First-principles data

Calculations on LiBa2B5O10 (space group P21/m, #11) with r²SCAN yield an electronic permittivity of 2.81, an ionic permittivity of 5.48, a refractive index of 1.68, a birefringence of 0.035, a reflectance below the gap of 0.064 and an electronic polarisability of 18.8 Å³ per formula unit.
Calculations on Co3O4 (space group Fd-3m) with HSE yield an electronic permittivity of 5.86, a refractive index of 2.42, a birefringence of 0.000, a reflectance below the gap of 0.172 and an electronic polarisability of 9.75 Å³ per formula unit.